According to SevenNet-0 (machine-learned potential), L12 LaTl3 (Pm-3m, #221) has an average volume per atom of 29.4 A^3/atom.
According to PBE+D3(BJ), monoclinic InSb3S6 (Cm, #8) has a length of lattice vector a of 6.699 Å, a unit-cell edge length b of 3.868 Å and a lattice parameter c of 18.07 Å.